Simulation summary

* a shorted capacitor of polar (Pca21) Hf0.5Zr0.5O2 (111) between Ru(0001) electrodes, 6 cation planes thick, ordered alloy, hcp Ru strained to fit the film, abrupt single-domain model, polarization counted from cubic fluorite, with W in place of all the outermost cations and 1 O added for each outermost cation at its top interface, polarized away from the top interface, at the interface that the polarization points toward: r²SCAN+rVV10 (remark: not checked against measurements; the film became distorted at an interface) areal number density of film Hf to electrode Ru contacts 13.3 per nm², d_min(Hf_film–Ru_electrode) 3.00 Å, average Hf(film)–Ru(electrode) contact distance 3.30 Å